Simulation summary

## SrTiO3 (amorphous), reaction Ti-O + HCl → Ti-Cl + H-O of one molecule with one Ti-O bond, at one 2.12 Å bond picked as typical, with the attacked Ti bonded to 5 O, and the leaving O to 2 Ti and 2 Sr at angles of 97°, 100° and 134° to the bond
r2SCAN+rVV10 results
remark: a learned potential made the glass; other bonds change too; the molecule falls apart with no barrier
ZPVE contribution to the reaction energy ΔE_r (w.r.t. the gas-phase reactant and guest-free glass): 0.17 eV

## an O vacancy with added 2 H near the interface of amorphous Al2O3 on amorphous SiO2, 1.7 Å into the amorphous SiO2 from interface 1
HSE06 results
remark: one site in one model; this method missed its lab check
isotropic Si-29 hyperfine coupling constant of the atom with the largest spin density, charge state +1: -933.3 MHz

## gaseous ZnCl(OPh), name: chloro(phenoxo)zinc
binary-encounter-Bethe (BEB) theory on G0W0 levels//ωB97X-D3(BJ) results
remark: not checked against measurements
⟨σ_ion v⟩ for Maxwellian electrons at kT_e = 2 eV: 6.8e-16 m³/s
⟨σ_ion v⟩ for Maxwellian electrons at kT_e = 3 eV: 4.9e-15 m³/s
⟨σ_ion v⟩ for Maxwellian electrons at kT_e = 5 eV: 2.9e-14 m³/s
⟨σ_ion v⟩ for Maxwellian electrons at kT_e = 10 eV: 1.5e-13 m³/s

## amorphous Ga-Zn oxide (Ga:Zn = 5:1), O atom (neighbours Ga at 1.83 Å (which has 4 O), Ga at 1.89 Å (5 O), Ga at 1.98 Å (5 O)), defect-free, quenched sample 1, rearranged to a lower form, 1 eV broadening, energy scale calibrated to ZnO's measured peak
r2SCAN with a full core hole results
remark: not checked against measurements; a learned potential made the glass
O K-edge XANES peak height (absolute cross section, peak 1 of 3): 1.07 Mb
peak absorption cross section at the oxygen K edge (2nd peak out of 3): 1.08 Mb
oxygen K-edge X-ray absorption cross section at peak 3 of 3: 0.86 Mb

## Zr in P63/mmc, B migration by the interstitial mechanism
PBEsol on rescaled r2SCAN geometries results
remark: the same calculation in r2SCAN missed its lab check on diffusivities
migration barrier for 3D diffusion without ZPE correction: 1.42 eV
3D diffusion barrier with r2SCAN zero-point correction: 1.38 eV

## ferroelectric Pca21-phase HfO2 with uncompensated V_O (3.12% of O sites), (111) film at +2% biaxial strain, Hf32O62 cell, uniform polarization reversal with the polar and spacer layers swapping roles
LDA results
remark: not checked against measurements; another path to the same state is lower
polarization switching barrier: 115.8 meV per formula unit

## oxygen vacancy near the a-Al2O3/a-InGaZnO4 interface, 0.4 Å into the amorphous Al2O3 from interface 2
HISS results
remark: one site in one model; one charge is only metastable; the defect moves or rebonds away from this site; an unsure charge correction; a lower structure may be missing; the same calculation in HSE06 missed its lab check
trap energy E_T − E_V for the +2/+1 transition, with respect to the a-InGaZnO4 valence band: 6.03 eV

## reaction AlCpI* → AlI* + (Cp)* on Al/Cu-terminated η2-CuAl(001) (axes b < c < a)
harmonic transition-state theory on r2SCAN+rVV10//rev-vdW-DF2 results
remark: the same calculation in rev-vdW-DF2 missed its lab check on barriers; an adsorbate has partly split; the saddle has no imaginary mode on a rigid slab
lg(k_fwd/s⁻¹) at 200 °C: 6.3
lg(k_fwd/s⁻¹) at 300 °C: 7.1
lg(k_fwd/s⁻¹) at 400 °C: 7.6

## hydroxylated α-Al2O3(0001), with 15.3 bridging OH per nm², band of the O-H stretch of weakly hydrogen-bonded OH bonded to two Al (2 modes per cell) at the reacting site after the step O-H* + HfCl4 → O-HfCl3* + HCl, 1.4 nm² cell
r2SCAN+rVV10 results
remark: such values missed their lab check in r2SCAN+rVV10; the product may have lower forms; rough for a hydrogen-bonded group
anharmonic frequency (Morse estimate): 3529 1/cm

## single-layer WS2, one impact of a neutral 25 eV Ar atom, incident along the normal, aimed at a point 0.1 Å from the highest W atom, on a line that passes 1.77 Å from S at the top and 1.80 Å from S at the top, slab at 0 K, depths below the host's highest atom, negative above it
r2SCAN molecular dynamics results
remark: one trajectory, not a mean
projectile nearest-neighbour distance after 48.3 fs: 2.12 angstrom
projectile nearest-neighbour distance after 63.7 fs: 2.90 angstrom
projectile nearest-neighbour distance after 76.7 fs: 2.97 angstrom
projectile nearest-neighbour distance after 88.8 fs: 3.06 angstrom
projectile nearest-neighbour distance after 100.4 fs: 3.31 angstrom
projectile nearest-neighbour distance after 111.8 fs: 3.80 angstrom

## a stack of WS2, MoS2 and WS2 (bottom to top) in AbA BcB AbA stacking, sites lettered from the bottom, anions in capitals, strained to a common lattice
optB86b-vdW results
remark: not checked against measurements; this method probably binds layers somewhat too strongly
layer-layer binding energy per vdW interface: 25.19 meV/Å²

## Si2N2O/Si(001) interface with a nearby oxygen vacancy, 2.3 Å into the amorphous Si2N2O from interface 1, at a site bonded to 2 Si, Fermi level at the VBM of Si, against O2 molecules
HISS results
remark: one site in one model; not checked against measurements
ΔE_f, charge state 0: 5.67 eV

## the aqueous cleavage of the Y-O bond of Y(OH)2(H2O)-OSi(OH)3 (a cluster model of a silicate of Y) by HF, 3 further explicit waters, etchant at 1 mol/L, a path on which the metal first binds the new group
PBE0-D3(BJ)/SMD//B3LYP-D4 results
remark: this method missed its lab check; the metal has fewer neighbors than in many solids, so may react far more easily than its film; the metal may hold too few waters; ωB97M-V's barriers on metals are below measured ones; forms with a further bridge, which can be much lower, were left out
Gibbs energy of activation at 25 °C taken as the largest increase from the reactants or any preceding minimum: 33.0 kJ/mol
log₁₀(k_TST/s⁻¹) per bond (25 °C, [etchant] = 1 M): 7.0

## gas-phase reaction MoH2Cp2 + Si(NH2)(OSiH3)3 → MoH(NHSi(OSiH3)3)Cp2 + H2, second reactant: a molecular model of an amino group on oxide; surface modeled: silicon oxynitride
PBE0-D3(BJ)//ωB97X-D3(BJ) results
remark: not checked against measurements
activation enthalpy at 298 K relative to the separated reactants on the singlet surface: 216.6 kJ/mol

## W(110)/a-SiO2/W(110) stack with 1.8 extra O atoms per nm², La on Si's site (3.0 Å into the amorphous SiO2 from the electrode's outer plane; nearest its centre are La at 0.0 Å, O at 2.2 Å and O at 2.4 Å) in a stack
PBEsol on r2SCAN geometries results
remark: atoms' shifts narrowly missed their lab check; one small model of the interface; the stack has a lower, rebuilt form; includes a wider rearrangement of the stack; atoms move off their sites
O 1s ΔBE due to the defect (initial state, single atom, r = 2.9 Å from the defect centre): 0.69 eV
W 4f ΔBE due to the defect (initial state, single atom, r = 3.3 Å from the defect centre): -0.31 eV
O 1s ΔBE due to the defect (initial state, single atom, r = 3.3 Å from the defect centre): 0.57 eV
Si 2p ΔBE due to the defect (initial state, single atom, r = 3.4 Å from the defect centre): 0.50 eV
defect-induced initial-state Si 2p binding-energy shift for one atom 3.5 Å from the defect center (lower-valued of 2 site types at that distance): -0.67 eV
defect-induced chemical shift of the silicon 2p binding energy (initial state, one atom, higher-valued of 2 environments at 3.5 Å from the defect centre): 0.16 eV

## Pt(MeCp)Me3 adsorbed on bare Si0.5Ge0.5(100), with buckled dimers (p(2×2)), coverage 0.82 per nm², intact
r2SCAN+rVV10 results
remark: partly dissociated, with a bond stretched by over 18%; one random arrangement of the alloy; at best metastable, as a reacted form is lower in r2SCAN+rVV10
distortion energy of the adsorbate, E_dist,ads: 2.48 eV
ΔE_int of the deformed adsorbate and slab: -5.06 eV

## oxygen vacancy near the a-La2O3/a-SiO2 interface, 6.1 Å into the amorphous La2O3 from interface 1, at a site bonded to 4 La
r2SCAN results
remark: one site in one model; the glass itself may hold the carrier; a lower electronic state wasn't relaxed; includes a wider rearrangement of the stack; the same calculation in HSE06 missed its lab check
trap energy E_T − E_V for the 0/-1 transition, with respect to the a-La2O3 valence band: 3.20 eV

## h-BN in P63/mmc, Si on B's site next to interstitial H, at the measured lattice, charge +1, spin 1/2, about Cs symmetry, nucleus: Si with 3 N at 1.69 to 1.80 Å, part of the defect and with the most spin
DD-PBE0 on HSE06 geometries results
remark: this charge is never the stable one
atomic spin population (Voronoi partitioning): 0.579 electrons

## HCl-induced In–O bond scission in In(OH)2(H2O)-OSi(OH)3 (a cluster representing indium silicate) in water, 3 further explicit waters, etchant at 1 mol/L, its parts already together, a path on which the metal first binds the new group
B3LYP-D4/C-PCM results
remark: this method missed its lab check; the metal has fewer neighbors than in many solids, so may react far more easily than its film; the metal may hold too few waters; ωB97M-V's barriers on metals are below measured ones; forms with a further bridge, which can be much lower, were left out
free energy rise between the two structures that determine the ωB97M-V barrier (25 °C): 24.1 kJ/mol

## ordered Hf0.5Zr0.5O2 in Pc, No. 7, (Ti_Hf + F_O) complex, polar orthorhombic phase, Hf and Zr in alternate (001) planes, charge +2, spin 1/2, on the O site with 1 Hf and 2 Zr at a mean 2.11 Å, about C1 symmetry, nucleus: O with 2 Hf at 2.06 to 2.11 Å and 1 Zr at 2.19 Å, 2.78 Å from the atom with the most spin
r2SCAN on HSE06 geometries results
nuclear quadrupole coupling constant of ¹⁷O: 0.85 MHz
atomic spin population (Voronoi partitioning): 0.035 electrons

## hydroxylated rutile SnO2(110), with 4.7 terminal OH and 4.7 bridging OH per nm², ordered monolayer of the aminosilane C10H17NSi (O-H* + R-SiMe2(NMe2) → O-SiMe2R* + HNMe2, R = phenyl), 2.33 molecules per nm², 1 per cell
optB88-vdW on rev-vdW-DF2 geometries results
remark: this kind of calculation missed its lab check; sensitive to the slab's thickness; such changes were mostly too negative
work function change upon coating (vacuum level shift, no band bending): -0.31 eV

## amorphous In-Ga-Zn oxide (In:Ga:Zn = 1:4:1), Ga atom (neighbours O at 1.81, 1.84, 1.88 and 1.98 Å; nearest metal Zn at 2.82 Å; 2.61 Å from the defect) at interstitial H (charge +1; as a hydroxyl; nearest metals Ga at 2.5 Å, Ga at 2.6 Å, Ga at 2.6 Å, Ga at 3.1 Å and Ga at 3.2 Å)
LAK on r2SCAN geometries results
remark: such values missed their lab check; a learned potential made the glass; the sign means little, as η is near 1
⁷¹Ga quadrupole coupling constant (C_Q): -25.5 MHz
electric field gradient asymmetry parameter: 0.94

## Si dangling bond back-bonded to three Si atoms near the HfSiO4/Si(001) interface, 0.5 Å into the Si from interface 2, the lower (001) face of Si against HfSiO4, total charge 0, reaction: Si• + HF → Si-F + H
r2SCAN results
remark: one path at one site in one model; the released atom ends up bonded, not free; only H's modes are counted; not checked against measurements
ZPE correction to the forward barrier (H): -0.188 eV
zero-point vibrational energy (ZPVE) correction to the forward barrier height, deuterium case: -0.133 eV
ZPVE correction to the reverse reaction barrier with H: -0.088 eV
ZPE(transition state) − ZPE(final state) for deuterium: -0.062 eV
ZPE correction to the reaction energy (H): -0.100 eV
ΔZPE of reaction for D: -0.070 eV

## β-Si3N4(0001) with 6.0 NH2 and 6.0 NH per nm², band of the rock of NH2 bonded to Si (mixed with the motion of the slab's own bonds; Si-N stretch of NH2 bonded to Si; the higher in wavenumber of 2 such; 5 modes per cell) at the reacting site before the step N-MoF5* + N2H4 → N-MoF4(NHNH2)* + HF (earlier: MoF6 binds at N-H and loses F as HF; one surface proton had also moved), 1.5 nm² cell
r2SCAN+rVV10 results
remark: such values missed their lab check in r2SCAN+rVV10
intensity-weighted mean harmonic frequency: 869 1/cm
harmonic wavenumber ν̃ of the deuterated analogue (D instead of H): 714 1/cm